β-ZrF4 (100) facet, ligand transfer F* + Ga(NMe2)3 → NMe2* + GaF(NMe2)2, which hands NMe2 to a top Zr atom (originally bonded to 6 F), cell area 1.54 nm² / r2SCAN+rVV10 / atomic charge of the reacting Zr atom at the transition state from Bader analysis 2.78 e / atomic charge of the reacting F atom at the transition state from Bader analysis -0.75 e / atomic charge of the reacting Ga atom at the transition state from Bader analysis 1.74 e / atomic charge of the reacting N atom at the transition state from Bader analysis -1.24 e
amorphous In-Zn-O with In:Zn = 1:1, In atom (bonded to 6 O at 2.12 to 2.27 Å), defect-free, melt-quenched sample 6 / LAK on r2SCAN geometries (remark: such values missed their lab check, which had only other elements; a learned potential made the glass) / C_Q(¹¹⁵In) 97 MHz
amorphous In-Ga-O with In:Ga = 1:5, O atom (bonded to 3 Ga; 2.95 Å from the defect) at an O vacancy with two H 4.2 and 7.2 Å away (charge +2; as one H on metal and a hydroxyl; the missing O was bonded to 3 Ga; the metals nearest to the vacant site are Ga at 1.9 Å, Ga at 2.2 Å, Ga at 2.3 Å, Ga at 3.0 Å and Ga at 3.0 Å) / HSE06 on r2SCAN geometries (remark: such values missed their lab check; a learned potential made the glass) / ¹⁷O QCC (C_Q) 7.29 MHz
homogeneous gas-phase protolytic reaction between Ru(OH)F4 and H2O producing Ru(OH)2F3 and HF / ωB97M-V//ωB97X-D3(BJ) (remark: this method missed its lab check on transition metals' reaction enthalpies) / enthalpy of reaction at 298 K -28.9 kJ/mol / molar Gibbs energy change on reaction at 100 °C and a pressure of 1 bar -17.7 kJ/mol / molar Gibbs energy change on reaction at 200 °C and a pressure of 1 bar -14.8 kJ/mol / molar Gibbs energy change on reaction at 300 °C and a pressure of 1 bar -11.9 kJ/mol / molar Gibbs energy change on reaction at 400 °C and a pressure of 1 bar -9.1 kJ/mol
bixbyite indium oxide (space group Ia-3, No. 206), In-site Tc (Tc_In), In sublattice position coordinated by 6 O atoms, mean separation 2.19 Å, total spin magnetization 2 μB (charge state +2), 3 μB (charge state +1), metastable state of the +1 defect / hybrid DFT (HSE06) (remark: such barriers missed their lab check, and real ones can be far lower) / classical electron trapping barrier from configuration-coordinate potential energy curves, defect charge +2 before capture 0.01 eV / Marcus activation energy for electron capture by the defect in charge state +2 0.01 eV
zinc-blende silicon carbide, C-site Sn (Sn_C), charge state +3, 3 unpaired electrons, free-carrier scattering neglected / r2SCAN + T-matrix and Boltzmann transport (remark: this method missed its lab check on dopants that give free carriers; the defect's scattering is probably a little low; leaves out scattering by the defect's spin or reorientation; may not be converged in the phonon mesh) / concentration of defects at which the phonon thermal conductivity at 300 K falls by 10% 2.6e+18 per cm³ / concentration of defects at which the phonon thermal conductivity at 300 K falls by 50% 4.3e+19 per cm³
α-quartz silica (space group P3221, No. 154), N–Mg defect pair (N_O–Mg_Si), ground-state configuration in each charge state / DD-r2SCAN (remark: the supercell may bias an open shell's anisotropy; not checked against measurements) / sensitivity of the defect formation energy to biaxial tensile strain in the (001) plane, charge state +2, electron chemical potential at the VBM -45 meV/% / dE_f/dε for uniaxial stress ∥ [100] (ε > 0 in tension, q = +2, EF = E_VBM, min. over orientations) -38 meV/% / upper limit over orientations of the formation energy vs. tensile strain slope, uniaxial stress along [100], charge +2, Fermi energy at the valence band edge 6 meV/%
the reaction Al(CH3)3* → Al(CH3)2* + CH3* on Al-terminated Al3Ta(110) precovered with 8.6 Cl per nm², 1.4 nm² cell / rev-vdW-DF2 (remark: this method missed its lab check on clean surfaces' barriers; the layer has a lower arrangement that the search missed; the surface itself rearranges; counts from the reactant's rearranged layer; the top may be too high, as its layer is in a higher form than the reactant's; may include a further rebuilding of the surface; any barrier to entering the layer is left out; only an estimate, as no saddle converged) / TS energy vs. gas-phase reactant 0.29 eV
protolysis reaction NH3 + SiH2(N(CH3)2)(NH2) → H2 + SiH(N(CH3)2)(NH2)2 in the gas phase / ωB97M-V//ωB97X-D3(BJ) / ratio of the Eckart tunneling-corrected to the uncorrected rate constant for the highest TS at 100 °C 4.9 / ratio of the Eckart tunneling-corrected to the uncorrected rate constant for the highest TS at 200 °C 2.4 / ratio of the Eckart tunneling-corrected to the uncorrected rate constant for the highest TS at 300 °C 1.8 / ratio of the Eckart tunneling-corrected to the uncorrected rate constant for the highest TS at 400 °C 1.5
(OH + H)/Si0.5Ge0.5(100) (Si–OH and Ge–H on each dimer, alternate sides of the row), C atom (in C4H10Al; bonded to 2 H, C and Al; one of 2 alike) of reacted AlEt3 (split into C4H11AlO (with OH from the slab, with no bond to the surface) and C2H5 (on Si)), coverage 0.82 × 10¹⁴ cm⁻² / PBEsol ΔSCF on r2SCAN+rVV10 geometries (remark: not checked against measurements; one random arrangement of the alloy; other products may be lower) / carbon 1s core-electron binding energy shift (ΔCEBE) from C bonded to 2 H, C and Al in an isolated Al(C₂H₅)₃ molecule -0.82 eV
reaction WBr5* + B* → WBr4* + BBr* on the W(110) surface / harmonic transition-state theory on RPBE//rev-vdW-DF2 (remark: close to its periodic image, so may depend on the cell's size; the path's real top is probably higher; only an estimate, as no saddle converged; further bonds break past the saddle) / base-10 logarithm of the per-site forward rate constant in s⁻¹ at 200 °C and unit coverages 7.7 / base-10 logarithm of the per-site forward rate constant in s⁻¹ at 300 °C and unit coverages 8.6 / base-10 logarithm of the per-site forward rate constant in s⁻¹ at 400 °C and unit coverages 9.3 / lg(k_rev/s⁻¹) at 300 °C, site-normalised, unit coverages 3.6
amorphous phase of As2Se3, reaction As-Se + HF → As-F + H-Se of one molecule with one As-Se bond, in the final state of the reaction at As in 3-fold Se coordination, cleaving a typical 2.4 Å bond to Se that linked 2 As at an angle of 106° / r2SCAN+rVV10 (remark: a learned potential made the glass) / As–Se distance (attacked atom to leaving atom) 3.95 Å / separation between the As under attack and the incoming molecule's F 1.78 Å / distance of the transferred hydrogen atom from the molecule's fluorine atom 4.40 Å / distance between the leaving Se and the transferred H 1.48 Å
reaction SiCl4* → SiCl3* + Cl* on Si-terminated CoSi2(111) precovered with 2.7 Me-amd per nm², 1.49 nm² cell, Me-amd: N,N'-dimethylacetamidinate / RPBE//rev-vdW-DF2 (remark: the layer has a lower arrangement that the search missed; the barrier may be too low, as DFT didn't follow the whole path) / forward activation barrier from the adsorbed reactant 1.22 eV / TS energy vs. gas-phase reactant 1.06 eV
MgO (space group Fm-3m), Al on Mg's site next to Ga on Mg's site, in its lowest form at each charge / hybrid DFT (HSE06) (remark: the pair may not be bound; not checked against measurements) / transition level ε(2+/0) measured from the VBM 5.32 eV / pressure coefficient of the (+2/0) transition level relative to the valence band maximum 39 meV/GPa / pressure dependence of the (+2/0) level depth below EC, d(EC − ET)/dP 26 meV/GPa
antiparallel ZnI2 bilayer (CdI2 structure type) for the AbC AcB-to-AbC BaC sliding transition, stacking written from the bottom layer up, anion sites capitalized / DFT (LDA) (remark: not checked against measurements) / lattice parameter fixed to that of the isolated monolayer 3.941 Å / change in the electrostatic potential step (top vacuum minus bottom vacuum) -15.6 mV / switchable 2D sheet polarization (half the size of the change in dipole per area normal to the plane) 0.069 pC/m / sliding energy barrier 15.60 meV per unit cell / E_barrier/A for interlayer sliding 1.160 meV Å⁻² / critical shear stress for interlayer sliding 256 MPa
amorphous In-Ga-Zn oxide (In:Ga:Zn = 2:3:1), Ga atom (bonded to 4 O at 1.81 to 1.87 Å), defect-free, quenched sample 8 / r2SCAN with semicore states (remark: such values missed their lab check; a learned potential made the glass) / ⁷¹Ga QCC (C_Q) -11.8 MHz